HSE06 predicts that Ta11Nb (Cmmm) has an electronic DOS in a window of about ±0.4 eV centered on the Fermi energy of 1.081 states/eV per atom.

LDA predicts that Ga substituting for Si (site 7 of 8) in Si8Ge5Sn3 (Cm) (1 in 16) has an electronic DOS in a window of about ±0.4 eV centered on the Fermi energy of 0.098 states/eV per atom.

PBEsol predicts that a neutral Ga vacancy (site 5 of 5) in SrAg3Ga9 (P-1) (26-atom cell) has an electronic DOS in a window of about ±0.4 eV centered on the Fermi energy of 0.335 states/eV per atom.

HSE06 gives Cu substituting for Al in Ta4AlC3 (P63/mmc) (16.7% Cu) an electronic DOS in a window of about ±0.4 eV centered on the Fermi energy of 0.211 states/eV per atom.

PBEsol gives a neutral barium monovacancy in BaCoSi (P4/nmm) (24-atom supercell) an electronic DOS in a window of about ±0.4 eV centered on the Fermi energy of 0.714 states/eV per atom, an electron spin polarization in an energy window around E_F of 1.02 % and a highest spin moment of any atom of 0.059 μ_B.

PBEsol+SOC predicts that neptunium-site tantalum in NpAl2 (Fd-3m) (1/8 substitution) has an electronic DOS in a window of about ±0.4 eV centered on the Fermi energy of 1.619 states/eV per atom, a total magnetic moment per cell of 24.92 μ_B, a highest spin moment of any atom of 3.297 μ_B and a largest orbital moment magnitude on any atom of 2.796 μ_B.

HSE06 gives YFe2SiP (I4mm) an electronic DOS in a window of about ±0.4 eV centered on the Fermi energy of 0.354 states/eV per atom.

PBEsol predicts that Ta3Mo2 (R-3m) has an electronic DOS in a window of about ±0.4 eV centered on the Fermi energy of 0.748 states/eV per atom.